In the lab, unstrained Li (Im-3m) shows a resistivity of 9.3 μΩ cm (293 K) and a resistivity of 9.47 μΩ cm (298 K). In the lab, unstrained Li (phase not stated) shows an electron–phonon coupling constant of 0.41 (empirical, from tunnelling, Tc and specific heat). When hcp lithium metal in #194 (-1.5% uniaxial strain along [0001]) is calculated with r²SCAN, the resistivity from phonons at 300 K (in the basal plane) is 9.293 μΩ cm, the resistivity from phonons at 300 K (along c) is 9.045 μΩ cm, the electron-phonon coupling constant λ is 0.375 and the electrons' mean free path at 300 K is 11.47 nm.